Simulation summary

Formula; Space group; Theory; Volumetric mass density [g cm⁻³]; Average distance from each atom to its closest neighbor [angstrom]; Unit cell dimension a [angstrom]; Unit-cell edge length b [angstrom]; Unit-cell parameter c [angstrom]; β (conventional cell) [degrees]
ScInSe3; P2/m; HSE06 hybrid DFT; 4.149; 2.524; 6.023; 4.185; 12.60; 91.35